DFT results

Compound; Case; Functional; Remark; Co 2p3/2 binding energy (referenced to the Fermi level, calibrated to one measured line) [eV]
bare Co(0001); "surface Co atom (bonded to 9 Co, and to Br of the adsorbate; 0.1 Å above the adsorbate-free surface's top heavy atom; one of 6 alike) beside reacted Br2 (split into 2 × Br (on Co)), coverage 1.19 per nm²"; RPBE ΔSCF on r2SCAN+rVV10 geometries; "its calibration, in a metal, may not carry over; other products may be lower; about the mean of a spin-split line"; 778.09